compound; space group; system; theory; result
Zr2Ti5N7; R-3m; Pb substituting for Ti (site 3 of 3), 20% Pb; DFT-PBEsol; density of states within about 0.4 eV of the Fermi energy 0.292 states/eV per atom
Ca2Pt2Ge; Fdd2; -; DFT-r2SCAN; density of states within about 0.4 eV of the Fermi energy 0.367 states/eV per atom
Y3Pt2Ni; P21/m; (100) surface, 10.9 Å film; DFT-r2SCAN; "nearest-neighbor distance averaged over all atoms 2.772 Å; film thickness (nucleus to nucleus) 9.821 Å; shortest interatomic distance 2.647 Å"
Y8PtSe3S4; R-3m; neutral sulfur on the selenium site, supercell of 32 atoms; DFT-HSE06; density of states within about 0.4 eV of the Fermi energy 0.384 states/eV per atom